First-principles data

crystal	symmetry	case	theory	result
IrCoCuAl3	#99	-	LAK	density of states within about 0.4 eV of the Fermi level 0.209 states/eV per atom; spin polarisation near the Fermi level -7.50 %; largest spin moment on one atom 0.903 μB
GdLaON	#10	-	r2SCAN meta-GGA	density of states within about 0.4 eV of the Fermi level 0.276 states/eV per atom; spin polarisation near the Fermi level -5.59 %; shear modulus (Hill average) 84.48 GPa; Young's modulus (Hill average) 212.1 GPa; highest zone-centre vibration of the computed cell 450.9 cm⁻¹; largest spin moment on one atom 6.960 μB
LuScB4	#47	-	HISS	density of states within about 0.4 eV of the Fermi level 0.208 states/eV per atom; energy of mixing from ScB2 and LuB2 in the P6/mmm structure 11.38 meV/atom
1T-VTe2	P-3m1	-	rVV10	density of states within about 0.4 eV of the Fermi level 0.867 states/eV per atom; spin polarisation near the Fermi level 63.69 %; largest spin moment on one atom 1.370 μB
La6Al3ZnCd2	Cmmm	-	r2SCAN meta-GGA	density of states within about 0.4 eV of the Fermi level 0.733 states/eV per atom; highest zone-centre vibration of the computed cell 230.4 cm⁻¹; energy of mixing from La2AlCd and La2AlZn in the P4/mmm structure 5.967 meV/atom
Y2Ag2Te	Amm2	-	DFT-LDA	density of states within about 0.4 eV of the Fermi level 0.865 states/eV per atom
PdGaSn	#216	-	r2SCAN meta-GGA	density of states within about 0.4 eV of the Fermi level 0.344 states/eV per atom; highest zone-centre vibration of the computed cell 180.6 cm⁻¹
silver(II) sulfate (AgSO4)	#2	ε_biax = +3% in the (010) plane, all other strains zero	DFT (PBEsol)	density of states within about 0.4 eV of the Fermi level 0.314 states/eV per atom; energy relative to the unstrained cell 4.072 meV/atom; mean in-plane stress, positive in tension 1.442 GPa